| formula | space group | system | method | remark | result |
|---|---|---|---|---|---|
| C-type yttria | - | Sb interstitial, lowest-energy state along the hop path | PBEsol | a rival form or path lies close; not checked against measurements | relaxation volume (charge state -1, electron reservoir at the VBM) 27.3 Å3; defect relaxation volume in charge state -1 at E$_{F}$ = E$_{CBM}$ 23.2 Å3 |
| 5-atom cluster of magnesium on an α-cristobalite SiO$_{2}$(101) slab terminated with 4.9 single silanols nm⁻² | - | lowest-energy structure found, unreacted with the surface | r2SCAN+rVV10 | this method missed its lab check; may include a change of the surface itself | binding energy per atom relative to isolated adatoms (positive = bound) 0.52 eV; binding energy of one atom to the rest of the adsorbed cluster, relative to an isolated adatom (positive if bound) 0.67 eV; E$_{form}$ per atom (vs. bulk metal) 1.10 eV; average binding energy per atom of the supported cluster, free-atom reference (positive = bound) 0.72 eV; binding energy relative to separate adsorbed clusters of 3 and 2 atoms (positive if bound) 1.64 eV |
| wurtzite GaN | P63mc | Ca on Ga's site next to S on N's site, net spin 1 μB at charge +1 and 0 μB at charge 0 | r²SCAN | one charge would lose its carrier to a band; from an extrapolated curve; such values missed their lab check | E$_{rel}$ (q = +1, from the q = 0 geometry) 0.22 eV; S$_{HR}$ in charge state +1, from the geometry of charge state 0 4.8 |
| SiC | P63mc | interstitial B at the C core of the basal 90° Shockley partial, 4H polytype, Burgers vector 1/3⟨1-100⟩, line along ⟨11-20⟩, glide plane (0001), core structure: glide set, with the double-period reconstruction, one defect per 12.3 Å of line | r²SCAN | this method missed its lab check in Si; the core shifts or is rebuilt, so it depends on the defects' spacing | E$_{b}$ to the dislocation (E$_{b}$ > 0 attractive), E$_{F}$ at midgap, q$_{core}$ = -1, q$_{bulk}$ = +1 5.45 eV; defect–dislocation interaction energy at defect charge q = +1, with attraction counted as positive 4.75 eV; defect–dislocation interaction energy at defect charge q = 0, with attraction counted as positive 5.84 eV; defect–dislocation interaction energy at defect charge q = -1, with attraction counted as positive 7.16 eV |
| clean Si(100)-p(2×2) buckled-dimer surface after addition of 6.8 Br atoms per nm² | - | recoil ejection of SiBr from the surface, 1.18 nm² cell, 0 K, one simulation of a 16.57 eV kick along the outward normal to the whole SiBr unit, which is anchored by 3 Si-Si bonds and whose Si sits 2.10 Å below the top atom | r2SCAN molecular dynamics | - | outward z-displacement of SiBr at time 81.56 fs 3.58 angstrom; outward z-displacement of SiBr at time 95.44 fs 4.08 angstrom; outward z-displacement of SiBr at time 107.73 fs 4.50 angstrom; outward z-displacement of SiBr at time 122.6 fs 5.02 angstrom |
| manganese at a coherent Σ3 (111)[1$\bar{1}$0] twin boundary in face-centered cubic iridium | - | substitutional at Ir site, 1.3 solute atoms/nm² | r2SCAN + Landauer transport | this method missed its lab check on pure metals' clean boundaries; what a magnetic solute adds depends strongly on the functional; may not be converged | impurity-induced excess boundary resistance (resistance × area) 0.0822 fΩ m²; area-normalized resistance 0.180 fΩ m²; average probability of electron reflection 25.4 %; Landauer conductance per unit area 1.412 ×10¹⁵ S/m² |
| diffusion of the pair of substitutional Ti and a vacancy on Al sites along the coincidence interface of Al3Sc(111) with Ta-terminated WC-type TaN(0001) | - | matched at 1:4 surface cells, rotated by 0°, TaN strained by -1.6% and -1.6% | r²SCAN | this method missed its lab check; an idealized interface; not relaxed in its magnetic state | migration energy along [10$\bar{1}$] 1.56 eV; migration energy along [$\bar{1}$2$\bar{1}$] 1.56 eV; lowest-direction migration energy relative to bulk 0.40 eV; migration barrier in the easiest direction minus the bulk's, plus the segregation energy 0.67 eV |
| adsorbate-free Pt(111) | - | C atom (in C2H6Ga; bonded to 3 H and Ga; one of 2 alike) of the adsorbed product of the step GaMe3 → GaMe2* + Me*, at a coverage of 0.94/nm² | PBEsol ΔSCF on r2SCAN+rVV10 geometries | its lab check passed, but had no case like this; the program warned about the relaxation's electronic state; the product may have lower forms | C 1s binding energy (referenced to the Fermi level, calibrated to one measured line) 282.62 eV |
| 2H-aluminum nitride | - | complex of Li substituting for Al and the H interstitial, charge +1, spin 1, about Cs symmetry, nucleus: H with 1 N at 1.02 Å and 1 Li at 1.91 Å, part of the defect, 2.75 Å from the atom with the most spin | HSE06 | the ground state is unsure | ¹H principal hyperfine coupling constant (smallest in magnitude) 1.14 MHz; ¹H principal hyperfine coupling constant (intermediate in magnitude) -1.67 MHz; largest-magnitude principal value of the ¹H hyperfine tensor 4.66 MHz |
| BaTiO$_{3}$ (perovskite, 8 f.u. cell, 1 Si in place of Ti) | - | zero stress, space group Cm | DD-PBE0 on r2SCAN+rVV10 geometries | not checked against measurements; functionals give different forms of the perovskite cell | computed bandgap 4.10 eV |
| aminated monoclinic HfO2(001), with 3.8 bridging NH2 and 3.8 bridging OH per nm² | - | etch step *Hf + *OH + HF(g) + NH3(g) → *Hf-F + H2O(g) + NH3(g) (HF turning OH into H2O, with NH3 as the proton's relay), 1.06 nm² cell | r2SCAN+rVV10 | the path doesn't form the gaseous product; the surface is metastable, as it has a lower form | zero-point correction to the activation barrier from the adsorbed state -0.07 eV; zero-point energy correction to the transition-state energy, relative to the separated reactants 0.11 eV |
| a shorted capacitor of wurtzite AlN (0001) between V(111) electrodes | - | 8 cation planes thick, bcc V strained to fit the film, abrupt single-domain model, planes counted from the interface that the polarization points away from | r2SCAN+rVV10 | not checked against measurements; an electrode reconstructed | local density of states at the Fermi energy in cation plane 7 0.0035 per eV per cation; local density of states at the Fermi energy in cation plane 8 0.022 per eV per cation |